Task: estimate the DFT-PBE result for YSc2InN4 in Pmm2 ((001)-plane biaxial strain: +2.4%, cell clamped out of plane).
Answer: E_strained − E_unstrained 17.84 meV atom⁻¹ and average in-plane stress (tensile positive) 9.409 GPa

Task: estimate the DFT-PBEsol result for AgCu3In2 in Amm2 (+2.4% isotropic strain within the (001) plane) (remark: doubtful).
Answer: E_strained − E_unstrained 7.041 meV atom⁻¹

Q: What does vdW-DF2 give for SnGeTe2 in P4/mmm (+3% isotropic strain within the (001) plane)?
A: The E_strained − E_unstrained is 17.24 meV atom⁻¹ and the average in-plane stress (tensile positive) is 2.494 GPa.

Q: What does vdW-DF-cx give for wurtzite zinc monoselenide in P63mc (+2% isotropic strain within the (0001) plane)?
A: The E_strained − E_unstrained is 6.505 meV atom⁻¹ and the average in-plane stress (tensile positive) is 2.233 GPa.

Q: What does DFT-PBE give for hexagonal InGaO3 in P63/mmc (+1% uniaxial strain parallel to [0001])?
A: The E_strained − E_unstrained is 0.716 meV atom⁻¹ and the uniaxial stress (+ tensile, − compressive) is 2.013 GPa.

Task: estimate the PET-MAD-S 1.6 (machine-learned potential) result for VCoSi in Amm2 (+3% biaxial strain in the (001) plane).
Answer: E_strained − E_unstrained 26.38 meV atom⁻¹ and average in-plane stress (tensile positive) 11.51 GPa

Q: What does DFT-PBEsol give for Mg2CdZnO4 in P3m1 (-2% isotropic strain within the (11-20) plane)?
A: The E_strained − E_unstrained is 4.787 meV atom⁻¹ and the average in-plane stress (tensile positive) is -2.831 GPa.

Task: estimate the rigid-ion Morse (force field) result for ZrSi2O6 in C222 (+3% isotropic strain within the (010) plane).
Answer: E_strained − E_unstrained 11.02 meV atom⁻¹ and average in-plane stress (tensile positive) 3.321 GPa